Relaxed structures from a DFT study of HBr adsorbed on bare amorphous HfO2

They can include metastable forms and reference structures, such as a clean host or a free molecule. Learned potentials proposed many of the starting structures, and made any amorphous part.

A slab (BrH7Hf28O59), relaxed in r2SCAN+rVV10 with the first 49 atoms held:
95
Lattice="11.0452 0 0 -0.3012 10.8186 0 0 0 28" pbc="T T F"
H 3.936 6.808 5
O 4.146 7.473 5.655
H 0.503 1.544 6.021
H 2.618 3.776 6.006
O 1.034 0.885 6.479
O 1.971 3.436 6.627
H 6.892 8.544 6.691
O 1.544 9.102 6.869
O 9.528 8.735 7.066
Hf 3.057 7.979 7.209
H 4.377 10.627 7.22
O 2.018 6.307 7.3
O 4.565 9.685 7.311
O 6.901 8.257 7.61
Hf -0.088 9.996 7.559
O 10.165 4.413 7.75
Hf 2.333 1.742 7.914
O 4.261 1.958 7.916
Hf 1.026 4.792 7.981
H 6.879 6.044 7.958
O 9.872 0.572 8.287
O 6.962 5.309 8.578
O 7.571 2.533 8.751
Hf 8.725 8.243 8.782
O 1.72 0.124 8.932
Hf 5.617 9.168 9.042
O 1.548 3.061 9.13
Hf 8.717 4.309 9.109
O 3.958 7.954 9.117
Hf 5.618 2.347 9.356
O 9.403 6.454 9.389
O 10.53 9.066 9.431
O 5.564 0.263 9.567
Hf 8.797 1.012 9.78
O 7.66 9.826 9.836
O 0.983 5.385 9.872
O 5.046 4.194 9.951
O 6.887 7.56 9.973
O 9.74 2.813 10.215
Hf 6.206 5.764 10.69
O 1.466 8.172 10.661
Hf 0.733 10.249 10.7
Hf -0.152 6.857 10.828
Hf 0.517 3.438 10.92
O 7.726 4.499 10.956
O 4.279 2.079 11.061
O 6.846 1.814 11.203
Hf 3.387 7.977 11.179
O 5.192 9.052 11.168
O 10.007 0.162 11.23
O 1.015 1.502 11.377
O 4.17 6.122 11.356
O 2.846 10.173 11.517
O 10.29 5.047 11.598
Hf 5.13 0.274 11.651
Hf 3.996 3.945 11.741
Hf 7.363 8.739 11.791
O 9.414 8.078 11.852
O 2.025 4.149 12.188
O 6.756 6.883 12.425
Hf 7.493 3.143 12.556
O 6.645 10.445 12.639
O 5.747 4.357 12.68
O 0.488 9.89 12.755
O 0.5 6.794 12.892
Hf 10.724 1.022 13.001
O -0.081 3.113 13.148
O 8.726 1.629 13.201
O 3.048 8.129 13.252
O 4.389 0.391 13.516
O 3.788 3.006 13.611
Hf 10.335 5.099 13.591
O 8.361 4.707 13.674
Hf 10.223 8.552 13.791
Hf 2.305 10.141 13.853
Hf 1.869 3.255 14.039
O 7.924 8.662 13.969
O 1.53 1.252 14.1
Hf 7.555 6.534 14.226
Hf 1.962 6.809 14.307
Hf 7.963 0.024 14.378
O 6.475 2.556 14.375
O 9.684 10.419 14.363
O 3.425 5.441 14.648
O 9.571 6.753 14.624
O 0.903 4.932 14.804
Hf 5.003 4.241 14.869
O 0.993 8.458 14.909
H 7.177 2.509 15.09
Hf 4.776 0.976 15.397
O 6.285 5.706 15.389
O 6.129 10.788 15.595
O 3.008 10.535 15.667
O 4.477 2.84 16.148
Br 8.882 1.903 16.266

A slab (BrH7Hf28O59), relaxed in r2SCAN+rVV10 with the first 49 atoms held:
95
Lattice="11.0452 0 0 -0.3012 10.8186 0 0 0 28" pbc="T T F"
H 3.936 6.808 5
O 4.146 7.473 5.655
H 0.503 1.544 6.021
H 2.618 3.776 6.006
O 1.034 0.885 6.479
O 1.971 3.436 6.627
H 6.892 8.544 6.691
O 1.544 9.102 6.869
O 9.528 8.735 7.066
Hf 3.057 7.979 7.209
H 4.377 10.627 7.22
O 2.018 6.307 7.3
O 4.565 9.685 7.311
O 6.901 8.257 7.61
Hf -0.088 9.996 7.559
O 10.165 4.413 7.75
Hf 2.333 1.742 7.914
O 4.261 1.958 7.916
Hf 1.026 4.792 7.981
H 6.879 6.044 7.958
O 9.872 0.572 8.287
O 6.962 5.309 8.578
O 7.571 2.533 8.751
Hf 8.725 8.243 8.782
O 1.72 0.124 8.932
Hf 5.617 9.168 9.042
O 1.548 3.061 9.13
Hf 8.717 4.309 9.109
O 3.958 7.954 9.117
Hf 5.618 2.347 9.356
O 9.403 6.454 9.389
O 10.53 9.066 9.431
O 5.564 0.263 9.567
Hf 8.797 1.012 9.78
O 7.66 9.826 9.836
O 0.983 5.385 9.872
O 5.046 4.194 9.951
O 6.887 7.56 9.973
O 9.74 2.813 10.215
Hf 6.206 5.764 10.69
O 1.466 8.172 10.661
Hf 0.733 10.249 10.7
Hf -0.152 6.857 10.828
Hf 0.517 3.438 10.92
O 7.726 4.499 10.956
O 4.279 2.079 11.061
O 6.846 1.814 11.203
Hf 3.387 7.977 11.179
O 5.192 9.052 11.168
O 9.936 0.186 11.291
O 4.166 6.136 11.311
O 0.986 1.488 11.371
Hf 5.139 0.293 11.645
O 10.321 5.054 11.617
O 2.808 10.187 11.552
Hf 7.391 8.721 11.749
Hf 4.009 3.965 11.757
O 9.422 8.084 11.843
O 2.035 4.076 12.142
O 6.774 6.894 12.413
Hf 7.466 3.13 12.624
O 5.771 4.437 12.631
O 6.677 10.445 12.581
O 0.467 9.929 12.724
Hf 10.746 1.046 13.025
O 0.494 6.841 12.955
O -0.061 3.127 13.189
O 3.067 8.123 13.256
O 8.744 1.658 13.405
O 4.45 0.223 13.536
O 3.83 2.844 13.575
Hf 10.401 5.154 13.608
O 8.407 4.718 13.684
Hf 10.277 8.555 13.804
Hf 2.283 10.083 13.766
O 7.931 8.665 13.946
Hf 1.938 3.273 14.012
O 1.55 1.242 14.108
O 3.428 5.266 14.135
O 6.315 2.568 14.217
Hf 7.587 6.538 14.199
Hf 7.668 10.765 14.271
O 9.697 10.449 14.434
Hf 2.098 6.79 14.467
O 9.588 6.784 14.668
Hf 5.07 4.273 14.755
O 0.967 4.94 14.825
O 1.033 8.639 14.818
Hf 4.99 1.25 15.19
O 6.27 5.76 15.345
O 6.639 0.258 15.652
O 3.13 10.636 15.687
O 4.465 2.949 16.102
H 2.742 10.311 16.505
Br 3.022 7.093 16.827
